DFT results

Y₃NiZn₃Ge₂ (P6̄2m, no. 189)
functional: r2SCAN
free-carrier plasma energy without interband screening: 2.75 eV
ħω of the lowest plasmon: 14.62 eV
solar absorptance αs (opaque): 49 %
visible light transmittance of a 10 nm film: 21 %
width of the energy range where the principal components of Re ε differ in sign: 0.00 eV
absorptive part ε2 of the interband dielectric function averaged from 800 to 2500 nm: 24